Simulation summary

(0001) rhombohedral AlGaO3 surface (R-3), slab thickness = 8.9 Å / PBE / average nearest-neighbour interatomic distance 1.873 Å / geometric slab thickness excluding atomic radii 6.970 Å / minimum interatomic distance 1.793 Å
(11-20) CuPt-ordered InP0.5As0.5 surface (R3m), slab thickness = 6.3 Å / r²SCAN / average nearest-neighbour interatomic distance 2.561 Å / geometric slab thickness excluding atomic radii 4.832 Å / minimum interatomic distance 2.516 Å
(100) monoclinic Ge2Si2TiZr surface (C2), slab thickness = 4.4 Å / PBEsol / average nearest-neighbour interatomic distance 2.531 Å / geometric slab thickness excluding atomic radii 2.853 Å / minimum interatomic distance 2.496 Å
ilmenite NiTiO3 (R-3), (0001) surface, 4.5 Å film / PBEsol (remark: not the ground state) / average nearest-neighbour interatomic distance 1.812 Å / geometric slab thickness excluding atomic radii 3.258 Å / minimum interatomic distance 1.763 Å
rutile GeO2 (P42/mnm), (100) surface, 8.8 Å film / PBEsol / average nearest-neighbour interatomic distance 1.863 Å / geometric slab thickness excluding atomic radii 8.625 Å / minimum interatomic distance 1.833 Å
Hf2ZrCN2 (I4mm), (110) surface, 4.5 Å film / r²SCAN / average nearest-neighbour interatomic distance 2.199 Å / geometric slab thickness excluding atomic radii 2.411 Å / minimum interatomic distance 2.108 Å
(10-10) trigonal AuCuSb2 surface (P-3m1), slab thickness = 14.8 Å / PBEsol / average nearest-neighbour interatomic distance 2.643 Å / geometric slab thickness excluding atomic radii 13.35 Å / minimum interatomic distance 2.596 Å
(110) gamma-titanium aluminide surface (P4/mmm), slab thickness = 12.0 Å / PBE / average nearest-neighbour interatomic distance 2.796 Å / geometric slab thickness excluding atomic radii 9.927 Å / minimum interatomic distance 2.783 Å
Li2Zn2PAs (R3m), (11-20) surface, 6.2 Å film / PBE / average nearest-neighbour interatomic distance 2.462 Å / geometric slab thickness excluding atomic radii 4.589 Å / minimum interatomic distance 2.369 Å
(11-20) rhombohedral CGa2S surface (R3m), slab thickness = 7.0 Å / PBE / average nearest-neighbour interatomic distance 2.075 Å / geometric slab thickness excluding atomic radii 5.719 Å / minimum interatomic distance 1.939 Å
cubic hafnium germanate (F-43m) / PBE (remark: doubtful) / average nearest-neighbour interatomic distance 1.782 Å / Ge–neighbour distance averaged over the 4 closest atoms 1.751 Å
(001) monoclinic bismuth disulfide surface (C2/m), slab thickness = 4.4 Å / PBEsol / average nearest-neighbour interatomic distance 2.393 Å / geometric slab thickness excluding atomic radii 3.077 Å / minimum interatomic distance 2.093 Å
rhombohedral molybdenum disulfide, 2D slab, 1L / r2SCAN+D3(BJ) / average nearest-neighbour interatomic distance 2.402 Å / vertical height h between the lowest and highest atoms 3.110 Å / unit cell dimension a 3.171 Å
(100) tetragonal Pb4SSe2Te surface (I4/mmm), slab thickness = 6.2 Å / PBEsol / average nearest-neighbour interatomic distance 2.799 Å / geometric slab thickness excluding atomic radii 3.595 Å / minimum interatomic distance 2.664 Å
(11-20) trigonal C2GeSi2Sn surface (P3m1), slab thickness = 5.3 Å / PBE / average nearest-neighbour interatomic distance 1.981 Å / geometric slab thickness excluding atomic radii 4.889 Å / minimum interatomic distance 1.668 Å
LiAgCo2O4 (C2/m), (010) surface, 5.7 Å film / PBEsol / average nearest-neighbour interatomic distance 1.892 Å / geometric slab thickness excluding atomic radii 4.835 Å / minimum interatomic distance 1.823 Å